Computed values

| crystal | space group | system | theory | remark | result | experiment |
|---|---|---|---|---|---|---|
| MgZn4S5 | I-4 | (100) surface, 17.1 Å film | r2SCAN+rVV10 | doubtful: it includes the strain energy of another functional's geometry | surface energy 1.2 J/m² | - |
| galena (lead monosulfide) | No. 225 | (001)-oriented surface, thickness t = 14.8 Å | vdW-DF-C09 | - | ionization energy 4.4 eV | PbS (Fm-3m): ionisation energy = 5 eV (photoemission threshold) |